Calculations on Sc4CoCu2Ga in R-3m with r2SCAN meta-GGA yield a mean atomic volume of 16.8 Å³ per atom.